Computed values

benzotriazole adsorbed on bare Si(100), with buckled dimers (p(2×2)), non-dissociative adsorption, θ = 0.85 nm⁻²
functional: r²SCAN+rVV10
E_vac(after adsorption) − E_vac(before adsorption): -1.57 eV